Formula; Space group; System; Method; Workfunction [eV]
SrAgCuSi; R3m; (112̄0) surface plane, film 4.2 angstroms in thickness; LDA; 3.78
SrCu₂Sb₂; P4/nmm; (100) surface plane, film 4.6 angstroms in thickness; r2SCAN; 3.99
Hf2TiCN2; P3m1; (11-20) surface, 7.9 Å film; PBEsol; 3.21
CuAuSn; I4/mmm; (001) surface, 19.2 Å film; r2SCAN; 4.65